When Bi₃Sr₆IBr₂ (space group #12) is calculated with HSE06 hybrid DFT, the minimum first-shell distance around Sr is 3.258 Å and the maximum first-shell Sr–neighbour separation r_max is 3.567 Å. When NbTaSr₂O₇ (space group #8) is calculated with r2SCAN meta-GGA, the minimum first-shell distance around Sr is 2.434 Å and the maximum first-shell Sr–neighbour separation r_max is 2.554 Å. When Sc₂Sr₂O₅ (space group #12) is calculated with r2SCAN meta-GGA, the minimum first-shell distance around Sr is 2.473 Å and the maximum first-shell Sr–neighbour separation r_max is 2.889 Å. When strontium metavanadate (SrV₂O₆) (space group #12) ((010)-plane biaxial strain: +2.4%, cell clamped out of plane) is calculated with r2SCAN meta-GGA (remark: doubtful: two programs disagree under PBEsol), the minimum first-shell distance around Sr is 2.460 Å.